DFT results

| Compound | Symmetry | Case | Method | Remark | Result |
|---|---|---|---|---|---|
| amorphous In-Ga-Zn oxide (In:Ga:Zn = 2:2:1) | - | Ga atom (bonded to 5 O; 2.52 Å from the defect) at interstitial H (charge -1; as a hydroxyl; nearest metals Ga at 2.3 Å, In at 2.4 Å, In at 2.4 Å, Zn at 2.5 Å and Ga at 2.5 Å) | r2SCAN | not checked against measurements; a learned potential made the glass; it may ionize in a larger cell; metals trap two of the electrons, and in HSE06 such forms are almost never as stable as charge +1; without the cell's charged background, about 0.2 eV higher per unit of positive charge; with the core hole its sign may differ | Ga 1s binding energy shift in the initial-state approximation, relative to the Ga mean in the pristine film -0.34 eV; initial-state Ga 1s core-level shift (CLS) from the same atom's binding energy in the pristine structure -0.20 eV |
| monoclinic HfO2(-111) hydroxylated to 2.3 bridged and 2.3 terminal OH groups/nm² | - | I atom (in HHfI2O; bonded to Hf) of the adsorbed product of the step O-HfI3* + H2O → O-HfI2(OH)* + HI (earlier: HfI4 binds at O-H and loses I as HI), surface coverage 0.76 nm⁻² | HSE06 ΔSCF on r2SCAN+rVV10 geometries | not checked against measurements; the product may have lower forms | chemical shift ΔEb of the iodine 3d5/2 binding energy relative to iodine bonded to hafnium in HfI4 vapour -1.93 eV |
| Cr + Cu system (two neutral atoms in free space) | - | lowest-lying state found, central collision (b = 0), energy in the centre-of-mass frame | scalar-relativistic MP2 | not checked against measurements | apsis of the collision at 1 eV 1.811 Å; apsis of the collision at 300 eV 0.720 Å; apsis of the collision at 1000 eV 0.520 Å; apsis of the collision at 3000 eV 0.3649 Å |
| [CdF2(H2O)4](aq) ⇌ [CdF2(OH)(H2O)]⁻(aq) + 2 H2O + H⁺(aq) | - | - | LC-ωPBE-D3(BJ)/SMD//B3LYP-D4 with no outer waters and a literature proton hydration energy | the same calculation in ωB97M-V/SMD missed its lab check; the method's mean absolute error on like measurements is 4.1 log units | pK_a at 25 °C 10.5 |
| perovskite-type SrTiO3 in which lanthanum replaces 4 of the strontium atoms and scandium replaces 4 of the titanium atoms in 8 formula units | - | single SQS, zero stress, space group P1, pseudocubic axes with a ≤ b ≤ c | PBEsol | not checked against measurements; omits the quantum motion that keeps real SrTiO3 non-polar; includes local shifts around the defects | site-averaged Ti polar displacement δa 0.050 Å; avg. Ti polar shift ∥ b 0.042 Å; average polar shift of Ti in the c direction 0.065 Å |
| barium-doped ZrO2 in the polar Pca2_1 phase, Ba on 6.25% of cation sites with compensating V_O on 3.12% of O sites | - | (111)-oriented film at 0% biaxial strain, single Zr30Ba2O62 special quasirandom structure | r2SCAN+rVV10 | not checked against measurements | mean static dielectric constant at fixed strain 25.8; static dielectric constant normal to the film at fixed strain 26.7; mean optical dielectric constant 4.98; low-frequency dielectric constant along [100], the long axis, at constant strain 22.7; strain-clamped static dielectric constant εbb 25.6; static dielectric constant along the polar c axis at fixed strain 29.0 |
| zinc blende aluminum antimonide | - | silicon on the antimony site, defect charge of -1 | r2SCAN | - | interatomic separation r(Si-Al) for the 4 Al atoms closest to Si 2.45 Å; k_stretch(Si–Al) for the 4 nearest Al atoms 6.1 eV/Å² |
| overall reaction Ru(CH2CHCHCH2)(CO)3(g) + 4 NH3(g) → Ru(s) + 4 HCN(g) + 3 CO(g) + 7 H2(g) | - | - | CCSD(T) with measured sublimation enthalpies | - | ΔrH(298 K) 7.98 eV |
| Au_6 on O-terminated TiN(111), O filling every site of the next N layer | - | best structure from the search, no reaction with the substrate | r2SCAN+rVV10 | this method missed its lab check; a larger cell may hold a lower, longer shape; rests on an intact structure that is metastable against reacting with the surface; an idealized termination | Eb = [n E_adatom/slab − E_cluster/slab − (n − 1) E_slab]/n 1.78 eV; energy required to detach a single atom from the cluster onto the bare surface as an isolated adatom 2.09 eV; splitting energy into 4-atom + 2-atom adsorbed clusters 2.25 eV; splitting energy into 3-atom + 3-atom adsorbed clusters 1.80 eV |
| N on O's site in amorphous Ga-Zn oxide (Ga:Zn = 1:5) | - | at an O site originally bonded to Ga at 1.81 Å, Zn at 1.86 Å, Zn at 1.92 Å | HSE06 (relaxed in HSE06) | a learned potential made the glass; not checked against measurements, and a related check on crystals missed; one site in one model; includes a lasting rearrangement of the glass | effective Hubbard correlation energy U of the defect -0.20 eV |
| gaseous IrOI2 | - | name: diiodooxoiridium | PBE0-D3(BJ)//ωB97X-D3(BJ) | not checked against measurements | vertical ionization potential 8.82 eV; EA_adiab 2.83 eV |
| hydroxylated α-Al2O3(0001), with 15.3 bridging OH per nm², after adsorbing 2.9 HF per nm² | - | 1.37 nm² cell | r2SCAN+rVV10 | a rebuilt layer, which a real surface needn't reach | highest occupied state of the slab's upper half relative to the vacuum level -6.52 eV; LUMO level of the upper half of the slab relative to vacuum -0.82 eV |
| native cobalt oxide, modelled as wurtzite CoO(0001) with 5.7 bridging OH/nm² | - | H2O adsorbed on a full inhibitor layer of aniline (bound by aniline + OH* → C6H6N* + H2O; 3.6 per nm²), 1.40 nm² periodic slab model | transition-state theory on r2SCAN+rVV10 | this method missed its lab check on layers' densities and losses; includes a rearrangement of the surface | activation energy of non-dissociative desorption at 250 °C (Arrhenius) 0.83 eV; log10 of the attempt frequency for molecular desorption in s⁻¹ at 250 °C 17.1; log10 k_des (k_des in s⁻¹) for desorption of the intact molecule at 150 °C 7.2; log10 k_des (k_des in s⁻¹) for desorption of the intact molecule at 250 °C 9.1; log10 k_des (k_des in s⁻¹) for desorption of the intact molecule at 350 °C 10.3; log10 k_des (k_des in s⁻¹) for desorption of the intact molecule at 450 °C 11.2 |
| Ir_3 on Mo(110)-(2×1)-O (0.5 ML, threefold hollow sites) | - | best structure found, including reacted configurations | PBEsol | the same calculation in r2SCAN+rVV10 missed its lab check; may include a change of the surface itself; it reacts with the surface, and a lower structure may well be missing | Eb = [n E_adatom/slab − E_cluster/slab − (n − 1) E_slab]/n 1.04 eV; formation energy per metal atom (reference: bulk metal) 0.70 eV; cohesive energy per atom of the adsorbed cluster, including its bonding to the surface, vs. free atoms (positive = bound) 7.68 eV |
| clean Cu(111) | - | Cl atom (in ClMoO2; bonded to Mo) of the adsorbed product of the step MoO2Cl2 → MoO2Cl* + Cl*, surface coverage 1.14 nm⁻² | r2SCAN+rVV10 | the product may have lower forms | interatomic distance between bonded Cl and Mo atoms 2.26 Å; z coordinate relative to the highest non-hydrogen atom of the slab without adsorbate 3.7 Å |
| hydroxylated m-ZrO2(-111), bridging OH coverage 4.5 nm⁻² | - | tricarbonyl(trimethylenemethane)ruthenium adsorbed on a full inhibitor layer of 3-hexyne (bound by hexyne + H* → C6H11*; 3.0 per nm²), less one molecule per cell,, 1.33 nm² periodic slab model | transition-state theory on HSE06-D3(BJ)//r2SCAN+rVV10 | not checked against measurements; the reference layer relaxed to a lower form; with estimated vibrations | log10 k_des (k_des in s⁻¹) for desorption of the intact molecule at 150 °C 12.0 |
| rhombohedral aluminum fluoride | - | interstitial magnesium | HSE06 | a further charge may be stable; a lower state may be missing; this method missed its lab check | upper limit of the stable charge-state range 2 e |
| one Ni atom on free-standing graphene with a divacancy whose 4 rim atoms are replaced by O | - | - | HSE06+rVV10 on r2SCAN+rVV10 geometries | the same calculation in r2SCAN+rVV10 missed its lab check | binding energy at the most stable site, relative to the free atom (positive = bound) 1.23 eV; energy at the global minimum site vs. adatom on the pristine sheet -0.66 eV |
| beta-silicon nitride | - | defect pair of phosphorus on the silicon site and interstitial hydrogen, spin-polarized, total moment 0 μB at charge state +2 and 1 μB at charge state +1, not the lowest-energy structure but a metastable one at charge state +2 | r2SCAN + one-dimensional multiphonon theory with HSE06 coupling | a lower electronic state was found; it has rearranged away from the named sites; one charge is never the lowest (negative U); the pair isn't bound at some charges; the carrier changes its orbital on the way; one vibration describes it poorly; such values missed their lab check badly, and real capture can be far faster | direct nonradiative multiphonon hole capture cross section at T = 300 K, initial charge state +1 4.1e-23 cm² |
| cadmium-doped Hf0.5Zr0.5O2 in the polar Pca2_1 phase, Cd on 6.25% of cation sites with compensating V_O on 3.12% of O sites | - | unstressed, disorder represented by a single Hf15Zr15Cd2O62 quasirandom cell | r2SCAN+rVV10 | - | effective coordination number of O 3.4; mean bond distance of O to its bonded neighbours 2.135 Å |
| Nb | Im-3m | W on Nb's site at the coherent twin boundary on (112), after sliding sideways from the ideal structure | r2SCAN | not checked against measurements | ΔE_seg (site adjacent to the fault plane, nearest position, negative = segregation favored) 0.138 eV; ΔE_seg (most favorable site near the fault, negative = segregation favored) 0.023 eV |
| vanadium disilicide | #180 | off-center O on Si's site | PBEsol + defect scattering theory | not checked against measurements; only the initial slope, as a whole at.% may add far less | orientationally averaged specific residual resistivity (dilute limit) 59.8 μΩ cm per at.% |
| reaction Rh(CH2CHCHCH2)Cp(g) + 47/4 O2(g) → Rh(s) + 9 CO2(g) + 11/2 H2O(g) | - | - | ωB97M(2) with measured sublimation enthalpies | the same calculation in ωB97M-V missed its lab check | ΔrH(298 K) -51.94 eV |
| O in place of one Si atom 0.3 Å below the Ni/Si-terminated NiSi(111) surface | - | axes b < a < c, O relaxes off the site | r2SCAN+rVV10 on rescaled rev-vdW-DF2 geometries | the same calculation in rev-vdW-DF2 missed its lab check on pure metals | formation energy of substitutional O on the Si site relative to H2O(g) − H2(g) and Si(s) 0.31 eV |
| gas-phase reaction HfI4 + H2S → HfI3(SH) + HI | - | - | transition-state theory on r2SCAN-D4//PBE0-D3(BJ) | not checked against measurements; the barrier from the reactants' complex may be much higher | lg(k′/s⁻¹) at 200 °C and 100 Pa coreactant partial pressure, pseudo-first-order -2.9; lg(k′/s⁻¹) at 300 °C and 100 Pa coreactant partial pressure, pseudo-first-order -1.8; lg(k′/s⁻¹) at 400 °C and 100 Pa coreactant partial pressure, pseudo-first-order -1.0 |
| electron-impact ion-pair formation from gas-phase WOCl4(OH2) giving WOCl3(OH2)⁺ and Cl⁻ | - | - | PBE0-D3(BJ)//ωB97X-D3(BJ) | not checked against measurements | thermochemical threshold Eth(0 K) 7.01 eV |
| amorphous In-Ga-Zn-O (In:Ga:Zn = 3:1:2) | - | In atom (bonded to 5 O at 2.02 to 2.23 Å), pristine, quenched model 3 | LAK on r2SCAN geometries | such values missed their lab check, which had only other elements; a learned potential made the glass | C_Q(¹¹⁵In) -187 MHz |
| HfOsP | #189 | r2SCAN-relaxed structure | r2SCAN+SOC | - | ballistic conductance per unit area across the (0001) plane 0.594 ×10¹⁵ S/m²; ballistic conductance per unit area across the (10-10) plane 0.249 ×10¹⁵ S/m²; ballistic conductance per unit area across the (11-20) plane 0.243 ×10¹⁵ S/m²; ballistic conductance per unit area across the (10-11) plane 0.517 ×10¹⁵ S/m² |
| the reaction SiCl3N(C(CH3)(NCH3))(CH3)* → Me-amd* + SiCl3* on Si-terminated NiSi2(111) | - | Me-amd: N,N'-dimethylacetamidinate | rev-vdW-DF2 | this method missed its lab check; a lower, chelated state may have been missed; only an estimate, as no saddle converged | activation energy (Ea) relative to the adsorbed reactant state 0.99 eV |
| Al(C2H5)2Br on Al-terminated gamma-TiAl(110) | - | - | RPBE//rev-vdW-DF2 | the same calculation in rev-vdW-DF2 missed its lab check; some starts fell apart, so it may be short-lived | adsorption energy E_ads (negative = bound) -0.46 eV; energy of formation from Al(s), HBr(g), CH4(g) and H2(g) 1.67 eV |
| A-type lanthanum oxide | - | palladium on the lanthanum site | r2SCAN | - | palladium Bader net charge at a total defect charge of +2 1.09 e; palladium Bader net charge at a total defect charge of +1 1.40 e; palladium Bader net charge at a total defect charge of -1 0.79 e; palladium Bader net charge at a total defect charge of -3 -0.04 e |
| RP-phase Ca2ZrO4 | - | Pbca phase, (001) film at a biaxial misfit strain of -2%, ideal RP parent-cell axes with a ≤ b | LDA | not checked against measurements | lattice parameter a 3.925 Å; unit-cell dimension b 3.925 Å; unit-cell dimension c 11.867 Å; volume per formula unit 91.43 Å^3; average cation–anion–cation bond angle between linked octahedra 144.4 ° |